Simulation summary

formula & symmetry & case & method & remark & result & expt. \\
\hline
NaSbSe₂ & R3̄m & - & SCAN0 & - & computed band gap Eg 1.87 eV & NaSbSe2 (Fm-3m): band gap = 1.3 eV (298 K, approximate) \\
Au₄CuIn & C2/m & - & SOGGA & - & electronic DOS in a window of about ±0.2 eV centered on the Fermi energy 0.308 states/eV per atom & - \\
ZrNb₂WP₄ & Pmm2 & - & DFT-PBEsol & without LO-TO splitting & highest optical phonon frequency at Γ 409 cm⁻¹ & - \\
CaS (calcium sulfide) & P6₃/mmc & ε_[112̄0] = +1%, uniaxial & DFT-PBEsol & - & strain energy Es 0.616 meV/atom; uniaxial stress (+ tensile, − compressive) 0.878 GPa & - \\